Simulation summary

At the r2SCAN meta-GGA level, Ho<sub>5</sub>Rh<sub>3</sub> [P6<sub>3</sub>/mcm] shows a nearest neighbours (Ho–Rh) of 2.83 Å. At the r2SCAN meta-GGA level, Mg<sub>2</sub>FeRuP<sub>2</sub> [Ibam] shows a resistivity times mean free path along worst axis of 67.9 ×10⁻¹⁶ Ω m². According to r2SCAN meta-GGA, Ba2Au6GaBi [C2/m] has an interband ε2 (0.5 eV) of 72, an interband ε2 (0.75 eV) of 50, an interband ε2 (1 eV) of 33, an interband ε2 (1.25 eV) of 28, an interband ε2 (1.5 eV) of 24 and an interband ε2 (2 eV) of 14. At the r2SCAN+rVV10 level, CsNa<sub>2</sub>I<sub>3</sub> [Immm] shows an electron mass (along c) of 0.33 m_e, an electron mass (along a) of 0.34 m_e and an electron mass (along b) of 0.36 m_e. At the r2SCAN+rVV10 level, C6H4Cl2N2NiO [P2/c] shows a shear modulus of 11.8 GPa, a Young's modulus of 30.8 GPa, a Poisson ratio of 0.30, a density of 2.27 g/cm³, a hydrostatic bulk modulus of 25.0 GPa and a universal anisotropy index of 2.6. At the r2SCAN meta-GGA level, AgCu<sub>3</sub>Ta<sub>4</sub>O<sub>12</sub> [Im-3] shows an electron density of states mass of 0.56 m_e, an effective density of conduction states at 300 K of 1.1e+19 per cm³, a distance to the next conduction band of 0.30 eV, a hole mass of 1.6 m_e, a hole density of states mass of 2.8 m_e and an effective density of valence states at 300 K of 1.2e+20 per cm³. According to r2SCAN meta-GGA, BaSr<sub>4</sub>Al<sub>9</sub> [R-3m] has an energy of formation of -0.30 eV/atom. At the HSE06 hybrid DFT level, CuMgF<sub>6</sub> [R-3] shows a theoretical least direct gap of 1.94 eV. At the r2SCAN + spin-orbit coupling level, NaAgGa2S4 [I-4] shows a valence spin splitting of 22 meV and a conduction spin splitting of 0.00 meV. According to HSE06 hybrid DFT, CoH<sub>10</sub>As<sub>4</sub>O<sub>16</sub> [P-1] has a theoretical band gap of 4.25 eV. At the r2SCAN meta-GGA level, Fr<sub>2</sub>EuF<sub>4</sub> [I4/mmm] shows a mean Bader charge (Fr) of 0.89 e, a mean Bader charge (Eu) of 1.71 e and a mean Bader charge (F) of -0.87 e. According to r2SCAN+rVV10, Na2MnGe2Se6 [I4/mcm] has a nearest neighbours (Ge–Se) of 2.34 Å, a nearest neighbours (Mn–Se) of 2.55 Å and a nearest neighbours (Na–Se) of 3.01 Å. According to r2SCAN+U, TlNpSn<sub>2</sub>Cl<sub>8</sub> [P-1] has a site moments (Np) of 3.70 μB. At the r2SCAN shifted to the HSE06 gap level, Na<sub>2</sub>UB<sub>2</sub>O<sub>7</sub> [C2/c] shows a refractive index at long wavelengths of 1.73, an electronic permittivity of 3.01, a refractive index at 589 nm of 1.76, a birefringence at long wavelengths of 0.096, a birefringence at 589 nm of 0.096 and a Abbe number of 36. At the r2SCAN+rVV10 level, Ba<sub>3</sub>Ir [P6<sub>3</sub>/mcm] shows an energy of formation of -0.15 eV/atom. At the r2SCAN meta-GGA level, Y5Rh2Bi [I4/mcm] (remark: metallic, and in good metals electrons carry most of the heat) shows a bulk over shear modulus of 3.29, a longitudinal sound speed of 3.51 km/s, a transverse sound speed of 1.64 km/s, a mean sound speed of 1.84 km/s, a Debye temperature of 185 K and a minimum lattice thermal conductivity of 0.43 W/(m K).